First-principles data

According to r²SCAN+rVV10, SrAg2(CO3)2 (space group P-3) (remark: has imaginary modes) has a softest phonon mode frequency (negative if unstable) of -26 cm-1, a highest phonon frequency ω_max of 1502 cm-1 and a highest zone-centre LO frequency of 1502 cm-1.
At the r²SCAN+rVV10 level, SmBr3 (space group Cmcm) (at 600 K) shows a lattice thermal conductivity along the a axis of 1.6 W m-1 K-1, a κ_ph ∥ b of 0.34 W m-1 K-1 and a κ_L along c of 1.1 W m-1 K-1.